First-principles data

α-cristobalite SiO2(101) with 4.9 single silanols per nm², band of the antisymmetric C-H stretch of CH3 bonded to C (the lower in wavenumber of 2 such; 2 modes per cell) at the reacting site after the step O-H* + Hf(MeCp)2Me(OMe) → O-Hf(MeCp)2(OMe)* + CH4, 1.6 nm² cell by r²SCAN+rVV10 (remark: such values missed their lab check in r2SCAN+rVV10; the product may have lower forms) → ω_harm (lowest mode of the band) 3082 cm^-1, highest harmonic frequency in the band 3092 cm^-1